Computed values

Crystal	Symmetry	Theory	Debye temperature from elastic wave velocities [K]
Li4PH	I41/a	PBE+D3	498.5
ZnSiN2	P3m1	DFT-LDA	690.0
ordered AlP0.75As0.25	Amm2	GFN1-xTB (tight binding)	436.3
In2GaSb3	P3m1	GGA-PBEsol	208.6
ordered InP0.25As0.75	Cmm2	GFN1-xTB (tight binding)	188.1
NbNi3	Pm-3m	GGA-PBE	278.9
ScGa2AlO6	P-6m2	r2SCAN+rVV10	533.1
Ga3AlAs4	P-4m2	PET-MAD-S 1.6 (machine-learned potential)	334.8
In2AlGaSb2As2	Fmm2	MACE-MPA-0 (machine-learned potential)	226.3
HfNbCN	P4/mmm	GGA-PBEsol	617.0
ordered AlP0.5As0.5	P3m1	GGA-PBEsol	434.7
ordered In0.5Al0.5N	P3m1	GGA-PBEsol	528.5
Mg2Cd2CaZnS6	Cm	GGA-PBEsol	241.3
Mg3P2	P-3m1	r2SCAN+D3(BJ)	472.0
InCo	Pm-3m	GGA-PBEsol	322.8
In3O4	Fd-3m	GGA-PBE	319.0